Calculated properties

monoclinic Sn2Si5C (space group Cm), (010) face, 7.7 Å thin film | HSE06 (remark: doubtful) | computed minimum direct energy gap 0.520 eV
rhombohedral Bi2Sn4P (space group R-3m), (10-11) face, 3.7 Å thin film | TM | work function Φ 4.2 eV
scandium oxide chloride, I substituting for Cl in a sheet, 1/8 substitution | HSE06 | a 3.490 Å | lattice parameter b 3.951 Å | thickness d from the bottommost to the topmost atom 5.946 Å | mean distance between the dopant and its 2 nearest neighbours 2.878 Å | areal strain based on area per atom 0.669 %
rhombohedral ZnNi4 (space group R-3m), (10-11) face, 4.3 Å thin film | r2SCAN | surface energy 2.1 J m-2